First-principles data

compound; case; method; remark; d_Si-H [angstrom]; height relative to the topmost heavy atom of the surface before adsorption [angstrom]
bare Si(100) in the p(2×2) buckled-dimer reconstruction; "Si atom (in H8NSi3; bonded to 3 H and N; Si-N 1.75 Å) of reacted trisilylamine (split into H8NSi3 (on Si) and H (on Si)), adsorption density 0.85 nm⁻²"; r2SCAN+rVV10; other products may be lower; 1.48; 3.7